Calculated properties

With r2SCAN-L, we obtain for Ba2CaNbS6 (C2/m) (remark: doubtful: it includes the strain energy of another functional's geometry) a formation enthalpy of -1.72 eV per atom.
With PBEsol, we obtain for BaMn2SbAs (I4mm) (remark: not the ground state) a formation enthalpy of -0.42 eV per atom.
With r2SCAN, we obtain for InAl3Ga3P4Sb3 (Cm) a formation enthalpy of -0.38 eV per atom.
With r2SCAN, we obtain for CoNi2Cu (R-3m) a formation enthalpy of 0.02 eV per atom.
With TM, we obtain for Zr8MgAl (P4/m) a formation enthalpy of -0.08 eV per atom.
Calculations on Al2CO (P-4m2) with PBEsol yield a formation enthalpy of -1.27 eV per atom.
With MS2, we obtain for YHfPt4Zn2 (P-6m2) (remark: doubtful: it includes the strain energy of another functional's geometry) a formation enthalpy of -0.89 eV per atom.
Calculations on KTlAu4Nb2S8 (Pm) with PET-MAD-S 1.6 (machine-learned potential) yield a formation enthalpy of -0.68 eV per atom.
Calculations on LiYTe2 (R-3m) with PET-MAD-S 1.6 (machine-learned potential) yield a formation enthalpy of -1.55 eV per atom.
With HSE06, we obtain for BaSr2MgO (P4/mmm) a formation enthalpy of -1.04 eV per atom.
Calculations on Sr3P2 (P-3m1) with r2SCAN (remark: doubtful: it relaxed to a cell whose proportions differ from the given one's by over 8%) yield a formation enthalpy of -1.25 eV per atom. Experimentally, Sr3P2 (phase not stated) has a formation enthalpy of -152 kcal/mol, or -1.32 eV/atom (298 K).
With SCAN, we obtain for Sr3ZnN (Pm-3m) (remark: doubtful: it includes the strain energy of another functional's geometry) a formation enthalpy of -0.40 eV per atom.